formula & symmetry & method & result \\
\hline
tetragonal Tl$_2$IBr & P4/mmm, No. 123 & r2SCAN + spin-orbit coupling & magnitude of the valence-band spin splitting 0.00 meV; spin-splitting parameter α of the valence band 0.00 eV Å; spin splitting Δ$_{CB}$ 0.00 meV; spin-splitting coefficient α$_{CB}$ 0.00 eV Å \\
orthorhombic NbCuK$_2$S$_4$ & Fddd, No. 70 & r2SCAN + spin-orbit coupling & magnitude of the valence-band spin splitting 0.00 meV; spin-splitting parameter α of the valence band 0.00 eV Å; spin splitting Δ$_{CB}$ 0.00 meV; spin-splitting coefficient α$_{CB}$ 0.00 eV Å \\
triclinic C$_{11}$H$_{11}$F$_3$N$_2$O$_4$S & P$\bar{1}$, No. 2 & r2SCAN + spin-orbit coupling & magnitude of the valence-band spin splitting 0.00 meV; spin-splitting parameter α of the valence band 0.00 eV Å; spin splitting Δ$_{CB}$ 0.00 meV; spin-splitting coefficient α$_{CB}$ 0.00 eV Å \\
cubic Sr$_4$SiAs$_4$ & P$\bar{4}$3n, No. 218 & r2SCAN + spin-orbit coupling & magnitude of the valence-band spin splitting 0.00 meV; spin splitting Δ$_{CB}$ 0.00 meV \\
rhombohedral SrBa$_8$Sb$_6$ & R$\bar{3}$, No. 148 & r2SCAN + spin-orbit coupling & magnitude of the valence-band spin splitting 0.00 meV; spin-splitting parameter α of the valence band 0.00 eV Å; spin splitting Δ$_{CB}$ 0.00 meV; spin-splitting coefficient α$_{CB}$ 0.00 eV Å \\
monoclinic InScAc$_2$O$_6$ & P2$_1$/c, No. 14 & r2SCAN + spin-orbit coupling & magnitude of the valence-band spin splitting 0.00 meV; spin-splitting parameter α of the valence band 0.00 eV Å; spin splitting Δ$_{CB}$ 0.00 meV; spin-splitting coefficient α$_{CB}$ 0.00 eV Å \\
CsLiPbF6 & P312 & r2SCAN + spin-orbit coupling & magnitude of the valence-band spin splitting 2 meV; spin splitting Δ$_{CB}$ 0.00 meV \\
trigonal ScTlGeI$_6$ & P312, No. 149 & r2SCAN + spin-orbit coupling & magnitude of the valence-band spin splitting 170 meV; spin-splitting parameter α of the valence band 0.66 eV Å; spin splitting Δ$_{CB}$ 42 meV \\
BaNb2O6 & Pmma & r2SCAN + spin-orbit coupling & magnitude of the valence-band spin splitting 0.00 meV; spin-splitting parameter α of the valence band 0.00 eV Å; spin splitting Δ$_{CB}$ 0.00 meV; spin-splitting coefficient α$_{CB}$ 0.00 eV Å \\
triclinic ZnRb$_4$Si$_2$O$_7$ & P$\bar{1}$, No. 2 & r2SCAN + spin-orbit coupling & magnitude of the valence-band spin splitting 0.00 meV; spin-splitting parameter α of the valence band 0.00 eV Å; spin splitting Δ$_{CB}$ 0.00 meV; spin-splitting coefficient α$_{CB}$ 0.00 eV Å \\
orthorhombic Bi$_3$SbS$_6$ & Cmc2$_1$, No. 36 & r2SCAN + spin-orbit coupling & magnitude of the valence-band spin splitting 11 meV; spin-splitting parameter α of the valence band 0.22 eV Å; spin splitting Δ$_{CB}$ 54 meV; spin-splitting coefficient α$_{CB}$ 0.74 eV Å \\
monoclinic Nb$_3$Na$_2$Cl$_9$ & C2/m, No. 12 & r2SCAN + spin-orbit coupling & magnitude of the valence-band spin splitting 0.00 meV; spin-splitting parameter α of the valence band 0.00 eV Å; spin splitting Δ$_{CB}$ 0.00 meV; spin-splitting coefficient α$_{CB}$ 0.00 eV Å \\
triclinic C$_{15}$H$_{15}$FN$_4$O$_2$S$_2$ & P$\bar{1}$, No. 2 & r2SCAN + spin-orbit coupling & magnitude of the valence-band spin splitting 0.00 meV; spin-splitting parameter α of the valence band 0.00 eV Å; spin splitting Δ$_{CB}$ 0.00 meV; spin-splitting coefficient α$_{CB}$ 0.00 eV Å \\
orthorhombic SbCl$_3$ & Pnma, No. 62 & r2SCAN + spin-orbit coupling & magnitude of the valence-band spin splitting 0.00 meV; spin-splitting parameter α of the valence band 0.00 eV Å; spin splitting Δ$_{CB}$ 0.00 meV; spin-splitting coefficient α$_{CB}$ 0.00 eV Å \\
triclinic AlPb$_2$NaF$_8$ & P$\bar{1}$, No. 2 & r2SCAN + spin-orbit coupling & magnitude of the valence-band spin splitting 0.00 meV; spin-splitting parameter α of the valence band 0.00 eV Å; spin splitting Δ$_{CB}$ 0.00 meV; spin-splitting coefficient α$_{CB}$ 0.00 eV Å \\
trigonal Ac$_4$O$_2$Se$_3$F$_2$ & P$\bar{3}$m1, No. 164 & r2SCAN + spin-orbit coupling & magnitude of the valence-band spin splitting 0.00 meV; spin-splitting parameter α of the valence band 0.00 eV Å; spin splitting Δ$_{CB}$ 0.00 meV; spin-splitting coefficient α$_{CB}$ 0.00 eV Å \\
AcWO4F & C2/m & r2SCAN + spin-orbit coupling & magnitude of the valence-band spin splitting 0.00 meV; spin-splitting parameter α of the valence band 0.00 eV Å; spin splitting Δ$_{CB}$ 0.00 meV; spin-splitting coefficient α$_{CB}$ 0.00 eV Å \\
tetragonal GaInNa$_2$Te$_4$ & I$\bar{4}$, No. 82 & r2SCAN + spin-orbit coupling & magnitude of the valence-band spin splitting 14 meV; spin-splitting parameter α of the valence band 0.28 eV Å; spin splitting Δ$_{CB}$ 0.00 meV \\
C8H12Cl6N6O2Sn & P-1 & r2SCAN + spin-orbit coupling & magnitude of the valence-band spin splitting 0.00 meV; spin-splitting parameter α of the valence band 0.00 eV Å; spin splitting Δ$_{CB}$ 0.00 meV; spin-splitting coefficient α$_{CB}$ 0.00 eV Å \\
trigonal InSrP & P3m1, No. 156 & r2SCAN + spin-orbit coupling & magnitude of the valence-band spin splitting 0.00 meV; spin splitting Δ$_{CB}$ 29 meV \\
trigonal MgBiIO$_6$ & P312, No. 149 & r2SCAN + spin-orbit coupling & magnitude of the valence-band spin splitting 5 meV; spin splitting Δ$_{CB}$ 670 meV \\
rhombohedral Tc$_2$SrO$_8$ & R$\bar{3}$, No. 148 & r2SCAN + spin-orbit coupling & magnitude of the valence-band spin splitting 0.00 meV; spin-splitting parameter α of the valence band 0.00 eV Å; spin splitting Δ$_{CB}$ 0.00 meV; spin-splitting coefficient α$_{CB}$ 0.00 eV Å \\
RbZnO & Immm & r2SCAN + spin-orbit coupling & magnitude of the valence-band spin splitting 0.00 meV; spin-splitting parameter α of the valence band 0.00 eV Å; spin splitting Δ$_{CB}$ 0.00 meV; spin-splitting coefficient α$_{CB}$ 0.00 eV Å \\
Cs2Pb2ICl5 & Amm2 & r2SCAN + spin-orbit coupling & magnitude of the valence-band spin splitting 9 meV; spin-splitting parameter α of the valence band 0.41 eV Å; spin splitting Δ$_{CB}$ 31 meV; spin-splitting coefficient α$_{CB}$ 0.69 eV Å \\
rock-salt PbSe & Fm-3m & r2SCAN + spin-orbit coupling & magnitude of the valence-band spin splitting 0.00 meV; spin-splitting parameter α of the valence band 0.00 eV Å; spin splitting Δ$_{CB}$ 0.00 meV; spin-splitting coefficient α$_{CB}$ 0.00 eV Å \\
monoclinic HfSnP$_2$O$_8$ & C2/m, No. 12 & r2SCAN + spin-orbit coupling & magnitude of the valence-band spin splitting 0.00 meV; spin-splitting parameter α of the valence band 0.00 eV Å; spin splitting Δ$_{CB}$ 0.00 meV; spin-splitting coefficient α$_{CB}$ 0.00 eV Å \\
K3Na2I5 & Immm & r2SCAN + spin-orbit coupling & magnitude of the valence-band spin splitting 0.00 meV; spin-splitting parameter α of the valence band 0.00 eV Å; spin splitting Δ$_{CB}$ 0.00 meV; spin-splitting coefficient α$_{CB}$ 0.00 eV Å \\
orthorhombic HfInAgTe$_3$ & Cmcm, No. 63 & r2SCAN + spin-orbit coupling & magnitude of the valence-band spin splitting 0.00 meV; spin-splitting parameter α of the valence band 0.00 eV Å; spin splitting Δ$_{CB}$ 0.00 meV; spin-splitting coefficient α$_{CB}$ 0.00 eV Å \\
rhombohedral BiAgBa$_3$O$_6$ & R$\bar{3}$c, No. 167 & r2SCAN + spin-orbit coupling & magnitude of the valence-band spin splitting 0.00 meV; spin-splitting parameter α of the valence band 0.00 eV Å; spin splitting Δ$_{CB}$ 0.00 meV; spin-splitting coefficient α$_{CB}$ 0.00 eV Å \\
tetragonal TlAu$_4$RbP$_2$ & I$\bar{4}$, No. 82 & r2SCAN + spin-orbit coupling & magnitude of the valence-band spin splitting 58 meV; spin-splitting parameter α of the valence band 0.31 eV Å; spin splitting Δ$_{CB}$ 270 meV \\
triclinic ZnRb$_2$P$_2$Se$_6$ & P$\bar{1}$, No. 2 & r2SCAN + spin-orbit coupling & magnitude of the valence-band spin splitting 0.00 meV; spin-splitting parameter α of the valence band 0.00 eV Å; spin splitting Δ$_{CB}$ 0.00 meV; spin-splitting coefficient α$_{CB}$ 0.00 eV Å \\
barium tin tetrafluoride (BaSnF4) & R-3m & r2SCAN + spin-orbit coupling & magnitude of the valence-band spin splitting 0.00 meV; spin-splitting parameter α of the valence band 0.00 eV Å; spin splitting Δ$_{CB}$ 0.00 meV; spin-splitting coefficient α$_{CB}$ 0.00 eV Å \\